Calculated properties

r2SCAN+U run on heterogenite (cobalt(III) oxyhydroxide) [#166] finished: average Bader volume of Co = 7.3 Å3, average Bader volume of O = 11.0 Å3, average Bader volume of H = 1.2 Å3
r2SCAN+rVV10 run on Ni2BiTe3 [#164] finished: average Bader volume of Bi = 26.8 Å3, average Bader volume of Ni = 13.1 Å3, average Bader volume of Te = 28.5 Å3
r²SCAN run on Dy5Co2B6 [R-3m] finished: average Bader volume of Dy = 21.1 Å3, average Bader volume of Co = 16.3 Å3, average Bader volume of B = 8.4 Å3
r²SCAN run on GaZn7 [#225] finished: average Bader volume of Zn = 14.5 Å3, average Bader volume of Ga = 16.2 Å3